Simulation summary

| crystal | space group | case | functional | remark | highest optical phonon frequency at Γ [cm-1] |
|---|---|---|---|---|---|
| V₄CN₃ | #25 | - | MACE-MPA-0 (machine-learned potential) | without LO-TO splitting | 545 |
| ordered Hg₀.₂₅Zn₀.₇₅Se | #160 | - | r²SCAN | without LO-TO splitting | 233 |
| Sr₂CaSb₂ | #36 | - | GGA-PBEsol | without LO-TO splitting | 225 |
| Ag2ZnGeTe4 | I-4 | +2.4% shear strain between [100] and [001] | GGA-PBEsol | without LO-TO splitting | 213 |
| Hg₃ZnS₂Te₂ | #25 | +1.2% biaxial strain in the (001) plane | PET-OMat-S+D3(BJ) (machine-learned potential) | without LO-TO splitting | 244 |
| RbKLiAs | #11 | - | r²SCAN | without LO-TO splitting | 487 |
| Sc₂GaAl₂N₅ | #166 | - | PET-MAD-S 1.6 (machine-learned potential) | without LO-TO splitting | 749 |
| ordered Sn₀.₁Ge₀.₃Si₀.₆ | #44 | -3% biaxial strain in the (100) plane | GGA-PBEsol | without LO-TO splitting | 497 |
| NaSnN | #186 | - | rev-vdW-DF2 | without LO-TO splitting | 512 |
| CaZrBi₂ | #166 | +2.4% uniaxial strain along [1-100] | GGA-PBEsol | without LO-TO splitting | 181 |
| InGa₃P₂As₂ | #156 | at 1 GPa | DFT-LDA | without LO-TO splitting | 376 |
| Y₂Zn₂AsSbO₂ | #99 | - | PET-MAD-S 1.6 (machine-learned potential) | without LO-TO splitting | 496 |
| SrCuNiZn₂ | #63 | on the lattice of SrNiAuZn2 | MACE-MPA-0 (machine-learned potential) | without LO-TO splitting | 163 |
| Li₂TaBiO₆ | #146 | +0.5% biaxial strain in the (0001) plane | r²SCAN | without LO-TO splitting | 789 |
| In7As2P5 | R3m | - | PET-MAD-S 1.6 (machine-learned potential) | without LO-TO splitting | 329 |
| SiBr4 | I-42m | - | r2SCAN+D3(BJ) | without LO-TO splitting | 470 |